Relaxed structures from a DFT study of O on P's site at the P core of the 30° Shockley partial in InP (F-43m)

They can include metastable forms and reference structures, such as a clean host or a free molecule. Learned potentials proposed many of the starting structures, and made any amorphous part.

The defect in the dipole's cell (In288OP287, charge -1), relaxed in r2SCAN:
576
Lattice="22.3452 -20.4671 0.9988 21.172 20.4671 -0.9253 0 0 16.707" pbc="T T T"
P 13.007 9.794 -0.416
In 27.543 7.222 -0.257
P 27.517 9.78 -0.254
In 15.436 10.632 -0.283
In 29.913 10.657 -0.335
P 15.471 13.196 -0.253
P 17.872 6.355 -0.24
P 25.137 6.373 -0.2
In 20.288 7.208 -0.199
P 20.28 9.77 -0.211
In 22.693 10.623 -0.204
P 22.706 13.183 -0.162
In 17.896 14.044 -0.174
In 25.114 14.038 -0.195
P 17.974 16.603 -0.077
P 25.152 16.594 -0.111
In 20.399 17.471 -0.055
P 18.27 -3.825 0.216
In 27.99 -2.978 0.228
P 32.976 -3.736 0.364
In 11.195 -6.532 0.505
In 32.95 -6.317 0.477
P 11.251 -4.014 0.521
In 13.571 -2.952 0.496
P 8.754 -7.267 0.633
In 6.374 -3.001 0.742
In 35.418 -2.925 0.847
O 13.663 -0.877 0.884
P 6.464 -0.44 0.856
In 4.121 0.466 0.987
P 42.975 -0.437 1.1
In 40.578 0.426 1.168
P 4.43 3.005 1.239
P 35.622 -0.392 1.281
In 6.888 3.826 1.284
P 6.934 6.386 1.409
In 35.926 3.886 1.52
P 10.021 -0.67 1.647
P 11.94 2.775 1.65
P 35.968 6.438 1.562
In 9.378 7.192 1.595
P 33.52 3.127 1.689
P 14.235 6.37 1.747
In 31.14 7.283 1.704
P 31.125 9.828 1.736
In 11.797 10.674 1.654
In 14.296 3.806 1.816
P 28.755 6.384 1.826
In 16.659 7.215 1.835
P 16.652 9.778 1.815
In 26.308 10.622 1.841
P 19.154 2.962 1.939
P 26.415 2.968 1.95
In 28.815 3.823 1.884
P 21.511 6.366 1.895
In 23.922 7.214 1.888
P 23.9 9.773 1.881
In 19.071 10.628 1.874
P 19.096 13.189 1.917
P 26.306 13.177 1.881
In 21.512 14.045 1.935
P 31.259 -0.451 1.973
P 16.784 -0.417 2.031
In 21.565 3.806 1.958
P 21.579 16.604 2.03
In 23.993 17.471 2.001
P 24.151 -0.442 2.095
In 12.342 0.226 2.122
In 19.206 0.403 2.077
In 26.553 0.413 2.062
In 21.945 -16.619 2.25
P 19.536 -17.481 2.3
P 22.009 -14.06 2.337
In 24.427 -13.21 2.336
In 21.988 -6.388 2.34
P 21.915 -3.835 2.26
P 29.229 -3.837 2.35
In 24.327 -2.992 2.263
In 17.084 -2.94 2.313
In 33.506 0.659 2.331
In 17.199 -13.19 2.401
P 24.446 -10.65 2.37
P 17.198 -10.636 2.433
In 19.606 -9.791 2.38
In 26.868 -9.806 2.41
P 19.578 -7.236 2.364
P 26.855 -7.246 2.38
In 31.649 -2.948 2.388
P 31.732 -10.692 2.55
In 14.762 -6.447 2.489
In 29.278 -6.395 2.452
P 14.742 -3.912 2.514
In 9.959 -3.122 2.502
In 12.369 -9.824 2.577
P 12.355 -7.277 2.627
P 34.165 -7.215 2.593
In 7.535 -6.441 2.728
In 36.6 -6.397 2.823
P 7.556 -3.894 2.793
In 7.871 0.425 2.807
P 36.663 -3.837 2.917
In 39.111 -3.006 3.017
P 3.002 -0.436 3.089
P 39.376 -0.456 3.238
In 0.61 0.436 3.156
In 36.983 0.376 3.351
P 8.156 2.927 3.36
P 37.1 2.96 3.573
In 10.644 3.654 3.671
P 10.602 6.261 3.691
In 34.771 7.265 3.67
In 32.374 3.983 3.805
P 32.34 6.512 3.797
In 13.001 7.205 3.816
P 13.006 9.783 3.76
In 29.923 10.653 3.839
P 17.881 6.369 3.94
In 27.547 7.231 3.916
P 27.52 9.788 3.921
In 15.431 10.633 3.892
P 15.458 13.199 3.923
P 15.518 2.951 3.95
P 30.028 2.967 3.96
In 17.935 3.808 4.015
In 25.201 3.816 4.031
P 25.142 6.374 3.974
In 20.298 7.216 3.978
P 20.285 9.777 3.964
In 22.698 10.63 3.973
P 22.718 13.192 4.014
In 17.884 14.041 4.007
In 25.128 14.051 3.983
In 30.111 0.388 4.099
P 22.797 2.967 4.052
P 17.951 16.601 4.112
P 25.196 16.614 4.067
In 20.374 17.466 4.125
P 27.719 -0.45 4.187
P 20.518 -0.434 4.154
In 15.678 0.393 4.189
In 22.922 0.412 4.161
P 23.143 -17.472 4.335
In 25.567 -16.613 4.332
In 20.707 -2.98 4.345
In 18.32 -16.627 4.397
P 25.634 -14.054 4.429
In 20.797 -13.208 4.431
P 23.203 -7.241 4.435
P 18.313 -3.835 4.381
P 25.555 -3.844 4.371
In 27.975 -2.992 4.411
P 13.253 -0.471 4.412
P 18.389 -14.064 4.477
In 28.062 -13.211 4.486
P 20.81 -10.648 4.467
P 28.093 -10.646 4.509
In 16.006 -9.817 4.547
In 23.225 -9.798 4.455
In 18.374 -6.388 4.456
In 25.623 -6.399 4.457
P 32.99 -3.725 4.538
In 13.493 -3.01 4.541
P 13.6 -10.66 4.632
In 30.524 -9.798 4.615
P 15.985 -7.273 4.559
P 30.533 -7.222 4.56
In 11.118 -6.365 4.691
In 32.953 -6.31 4.652
P 11.065 -3.78 4.711
P 8.734 -7.263 4.808
In 6.441 -2.998 4.92
In 35.459 -2.967 5.018
P 6.753 -0.439 4.994
In 4.309 0.428 5.133
In 33.589 0.651 5.13
P 42.896 -0.44 5.286
In 40.504 0.431 5.37
P 4.46 2.984 5.404
In 6.904 3.814 5.446
P 35.84 -0.468 5.484
P 6.941 6.378 5.568
In 35.951 3.893 5.68
P 35.976 6.442 5.747
In 9.382 7.184 5.746
In 11.797 10.674 5.826
P 11.845 2.877 5.896
P 33.562 3.103 5.863
P 14.229 6.354 5.929
In 31.134 7.293 5.904
P 31.126 9.836 5.919
In 14.277 3.783 6.011
In 28.804 3.828 6.027
P 28.751 6.388 5.999
In 16.654 7.213 6.015
P 16.649 9.777 5.989
In 26.309 10.619 6.018
P 19.183 2.972 6.116
P 26.407 2.969 6.124
In 21.59 3.818 6.136
P 21.521 6.375 6.072
In 23.932 7.218 6.063
P 23.901 9.775 6.058
In 19.071 10.625 6.05
P 19.098 13.186 6.089
P 26.3 13.174 6.063
In 21.512 14.045 6.107
P 31.459 -0.379 6.176
P 21.58 16.604 6.195
In 23.991 17.48 6.163
P 16.97 -0.442 6.259
P 24.12 -0.443 6.277
In 19.358 0.419 6.252
In 26.514 0.413 6.257
In 21.929 -16.614 6.427
P 21.918 -3.835 6.447
In 24.328 -2.991 6.446
P 19.517 -17.477 6.478
P 22.002 -14.055 6.514
In 24.418 -13.197 6.514
P 24.444 -10.638 6.546
In 21.989 -6.389 6.522
P 29.253 -3.811 6.523
In 17.105 -2.989 6.464
In 17.209 -13.196 6.585
P 17.206 -10.645 6.633
In 19.61 -9.79 6.563
In 26.868 -9.794 6.587
P 19.578 -7.235 6.551
P 26.862 -7.232 6.557
In 14.763 -6.424 6.638
In 29.287 -6.374 6.626
P 14.722 -3.876 6.594
In 31.677 -2.903 6.563
In 12.107 0.399 6.558
P 31.735 -10.699 6.714
In 12.374 -9.83 6.714
P 12.362 -7.283 6.718
P 34.162 -7.216 6.768
In 7.529 -6.452 6.915
In 9.934 -3.106 6.931
In 36.598 -6.401 7.012
P 7.532 -3.906 7.01
P 36.651 -3.842 7.125
In 39.093 -2.992 7.207
P 3.017 -0.424 7.188
In 7.688 0.447 7.23
In 0.62 0.437 7.277
P 39.32 -0.439 7.461
In 36.925 0.454 7.605
P 8.097 2.968 7.567
P 9.935 -0.631 7.738
P 37.102 3.01 7.764
In 34.758 7.28 7.848
In 10.572 3.748 7.911
P 10.577 6.329 7.881
P 13.008 9.793 7.935
In 32.36 3.9 7.954
P 32.349 6.455 7.965
In 13 7.217 7.993
In 29.908 10.643 8.019
P 15.552 2.977 8.128
P 29.991 3.001 8.127
P 17.892 6.388 8.116
In 27.545 7.218 8.098
P 20.285 9.784 8.143
P 27.513 9.775 8.099
In 15.436 10.633 8.07
P 15.471 13.196 8.1
In 30.159 0.452 8.206
P 22.804 2.968 8.238
In 17.963 3.833 8.188
In 25.209 3.818 8.213
P 25.139 6.374 8.154
In 20.309 7.227 8.155
In 22.698 10.629 8.15
P 22.704 13.187 8.192
In 17.896 14.045 8.181
In 25.11 14.038 8.161
P 25.138 16.594 8.245
P 27.762 -0.433 8.336
P 17.974 16.603 8.277
In 20.399 17.472 8.302
P 20.533 -0.431 8.382
In 15.856 0.442 8.36
In 22.933 0.413 8.367
P 23.146 -17.472 8.499
In 25.57 -16.612 8.49
In 20.698 -2.981 8.526
P 13.523 -0.481 8.479
In 18.334 -16.616 8.588
P 25.637 -14.054 8.592
In 20.802 -13.202 8.614
P 20.817 -10.642 8.649
In 23.231 -9.793 8.637
P 23.209 -7.235 8.617
In 18.362 -6.388 8.64
In 25.629 -6.391 8.634
P 18.296 -3.834 8.57
P 25.566 -3.833 8.55
In 27.987 -2.977 8.582
P 18.394 -14.055 8.667
In 28.068 -13.219 8.652
P 28.093 -10.652 8.679
In 15.985 -9.797 8.724
P 15.957 -7.244 8.734
P 30.529 -7.224 8.731
P 32.975 -3.734 8.716
In 13.555 -3.029 8.691
P 13.573 -10.631 8.813
In 30.521 -9.799 8.78
In 32.95 -6.315 8.827
In 11.181 -6.564 8.856
P 11.231 -4.049 8.867
P 8.74 -7.283 8.983
In 6.356 -3 9.103
In 35.419 -2.923 9.199
P 6.404 -0.438 9.232
In 4.072 0.472 9.349
P 42.977 -0.436 9.458
In 40.58 0.425 9.524
P 35.622 -0.391 9.634
P 4.412 3.008 9.591
In 6.866 3.838 9.647
P 6.925 6.397 9.758
In 35.927 3.888 9.875
P 35.969 6.441 9.92
In 9.361 7.227 9.939
P 9.986 -0.631 9.978
P 11.888 2.936 10.035
P 33.52 3.129 10.044
In 11.798 10.683 10.003
P 14.244 6.388 10.1
In 31.142 7.288 10.06
P 31.129 9.834 10.092
In 14.301 3.825 10.189
In 28.817 3.825 10.241
P 28.758 6.386 10.182
In 16.667 7.23 10.195
In 23.933 7.224 10.244
P 16.657 9.791 10.17
P 23.906 9.781 10.236
In 19.077 10.635 10.231
In 26.314 10.629 10.195
P 26.312 13.186 10.233
P 31.257 -0.449 10.326
P 19.176 2.98 10.3
P 26.417 2.97 10.308
In 21.585 3.823 10.315
P 21.522 6.379 10.25
P 19.1 13.195 10.272
In 21.515 14.048 10.292
In 26.553 0.414 10.424
P 21.581 16.607 10.387
In 23.996 17.474 10.364
P 16.953 -0.423 10.507
P 24.148 -0.438 10.469
In 12.256 0.425 10.479
In 19.343 0.429 10.477
In 21.945 -16.617 10.604
P 21.916 -3.83 10.627
In 24.33 -2.988 10.624
P 19.537 -17.482 10.655
P 22.011 -14.059 10.691
In 24.429 -13.209 10.691
P 24.448 -10.649 10.724
In 19.606 -9.787 10.74
P 19.575 -7.232 10.73
P 26.855 -7.245 10.733
In 21.987 -6.385 10.7
P 29.228 -3.836 10.703
In 17.098 -2.972 10.659
In 31.649 -2.947 10.741
In 33.505 0.661 10.683
In 17.198 -13.181 10.765
P 17.195 -10.624 10.81
In 26.87 -9.805 10.763
In 14.752 -6.392 10.831
In 29.279 -6.395 10.804
P 14.709 -3.841 10.808
In 9.975 -3.087 10.848
P 31.727 -10.666 10.894
In 12.373 -9.812 10.932
P 34.166 -7.208 10.944
P 12.357 -7.264 10.982
In 7.54 -6.429 11.079
P 7.571 -3.879 11.139
In 36.602 -6.393 11.176
In 7.848 0.437 11.157
P 36.664 -3.834 11.27
In 39.112 -3.005 11.372
P 3 -0.433 11.466
In 0.607 0.436 11.521
P 39.377 -0.455 11.593
In 36.984 0.376 11.704
P 8.143 2.943 11.708
P 37.102 2.961 11.927
P 10.581 6.347 12.041
In 34.773 7.276 12.025
In 10.601 3.763 12.067
P 13.009 9.804 12.111
In 32.376 3.989 12.16
P 32.343 6.518 12.153
In 13.001 7.229 12.166
In 15.435 10.644 12.248
In 29.926 10.666 12.192
P 15.512 2.97 12.314
P 30.03 2.97 12.316
P 17.886 6.377 12.294
P 25.145 6.378 12.331
In 20.302 7.222 12.334
In 27.55 7.238 12.272
P 20.29 9.783 12.32
P 27.525 9.795 12.275
In 22.704 10.636 12.328
P 15.461 13.208 12.277
In 25.138 14.058 12.339
P 22.798 2.97 12.414
In 17.928 3.815 12.37
In 25.201 3.819 12.388
P 22.727 13.197 12.369
In 17.888 14.046 12.363
P 25.218 16.62 12.421
P 27.722 -0.45 12.546
In 15.637 0.404 12.543
In 22.926 0.415 12.549
In 30.113 0.39 12.455
P 17.954 16.605 12.467
In 20.377 17.468 12.483
P 20.521 -0.427 12.589
P 23.141 -17.471 12.69
In 25.564 -16.612 12.692
P 25.557 -3.844 12.729
In 20.697 -2.976 12.709
P 13.209 -0.391 12.686
In 18.322 -16.627 12.752
P 18.392 -14.063 12.833
P 25.637 -14.053 12.784
In 20.801 -13.207 12.786
In 28.065 -13.21 12.847
P 20.814 -10.646 12.823
In 23.229 -9.798 12.81
P 23.205 -7.241 12.792
In 18.364 -6.379 12.82
In 25.625 -6.4 12.812
P 18.296 -3.828 12.754
In 27.977 -2.993 12.767
P 28.096 -10.645 12.864
In 15.991 -9.763 12.909
P 15.952 -7.204 12.929
P 30.535 -7.219 12.914
P 32.99 -3.723 12.89
In 13.475 -2.915 12.856
P 13.6 -10.647 12.989
In 30.525 -9.794 12.973
In 11.117 -6.334 13.04
In 32.955 -6.308 13.005
P 11.07 -3.748 13.058
P 8.739 -7.248 13.159
In 6.468 -2.988 13.278
In 35.459 -2.966 13.371
P 6.789 -0.431 13.366
In 4.339 0.428 13.5
In 33.591 0.653 13.482
P 42.898 -0.439 13.649
In 40.505 0.43 13.727
P 35.841 -0.467 13.837
P 4.462 2.985 13.76
In 6.907 3.808 13.808
P 6.945 6.376 13.928
In 35.953 3.896 14.033
P 35.977 6.445 14.099
In 9.38 7.199 14.126
P 11.83 2.894 14.178
P 33.564 3.104 14.215
In 11.798 10.679 14.183
P 14.233 6.386 14.274
In 31.137 7.304 14.258
P 16.654 9.785 14.343
P 31.13 9.848 14.273
In 14.229 3.82 14.365
In 28.805 3.832 14.382
P 21.516 6.37 14.427
P 28.754 6.393 14.354
In 16.657 7.222 14.369
In 23.927 7.219 14.418
P 23.906 9.778 14.412
In 19.075 10.63 14.405
In 26.314 10.63 14.372
P 19.103 13.19 14.444
P 26.32 13.187 14.418
P 31.463 -0.379 14.53
P 19.157 2.971 14.476
P 26.408 2.97 14.48
In 21.57 3.811 14.492
In 21.518 14.048 14.461
P 21.59 16.607 14.549
In 24.004 17.48 14.515
In 26.519 0.415 14.619
P 16.825 -0.424 14.678
P 24.127 -0.445 14.651
In 19.242 0.419 14.653
P 19.52 -17.478 14.831
In 21.931 -16.615 14.784
P 21.912 -3.836 14.805
In 17.068 -2.959 14.823
In 24.324 -2.994 14.803
P 22.006 -14.056 14.868
In 17.207 -13.185 14.933
In 24.422 -13.199 14.87
P 24.449 -10.641 14.901
In 19.61 -9.786 14.917
In 26.873 -9.797 14.944
P 19.575 -7.231 14.908
P 26.866 -7.235 14.911
In 21.986 -6.39 14.876
P 29.256 -3.813 14.878
In 31.679 -2.904 14.917
P 17.202 -10.631 14.976
In 29.291 -6.377 14.983
In 14.728 -6.317 15.014
P 14.648 -3.741 14.992
P 31.733 -10.687 15.079
In 12.376 -9.807 15.068
P 12.357 -7.257 15.069
P 34.163 -7.212 15.123
In 12.599 0.538 15.116
In 7.55 -6.421 15.27
In 9.986 -3.006 15.289
In 36.598 -6.398 15.366
P 7.587 -3.873 15.365
P 36.651 -3.84 15.478
P 3.034 -0.425 15.547
In 39.092 -2.991 15.561
In 0.635 0.437 15.635
In 7.829 0.422 15.587
P 39.317 -0.438 15.816
P 8.122 2.962 15.917
In 36.923 0.455 15.958
P 10.139 -0.548 16.125
P 37.102 3.01 16.116
In 10.613 3.704 16.229
P 10.588 6.301 16.245
In 34.759 7.283 16.198
In 32.361 3.902 16.306
P 32.35 6.457 16.317
In 12.998 7.217 16.345
P 15.489 2.919 16.466
P 29.993 3.002 16.479
In 17.897 3.783 16.547
In 15.258 0.309 16.626
In 30.166 0.453 16.559
P 22.794 2.965 16.589
In 25.2 3.815 16.566
P 20.493 -0.434 16.736
P 27.771 -0.434 16.69
In 22.899 0.411 16.72
In 25.577 -16.616 16.849
P 23.151 -17.473 16.855
In 18.334 -16.617 16.938
P 25.64 -14.057 16.949
P 25.57 -3.837 16.901
In 20.675 -2.984 16.876
P 18.395 -14.056 17.01
In 20.803 -13.203 16.965
In 28.073 -13.225 17.011
P 28.096 -10.657 17.038
P 20.819 -10.645 16.998
In 23.232 -9.795 16.989
P 23.212 -7.238 16.966
In 18.354 -6.376 16.993
In 25.63 -6.393 16.987
In 15.98 -9.785 17.064
In 30.524 -9.803 17.148
P 15.947 -7.229 17.068
P 30.53 -7.227 17.092
P 13.572 -10.627 17.162
